Simulation summary

Co<sub>2</sub>AlSi [P4/mmm] | HSE06 hybrid DFT (remark: doubtful: it includes the strain energy of another functional's geometry) | formation enthalpy -0.4 eV atom⁻¹
Au<sub>3</sub>TaSe<sub>4</sub> [P-43m] | r2SCAN meta-GGA | formation enthalpy -0.4 eV atom⁻¹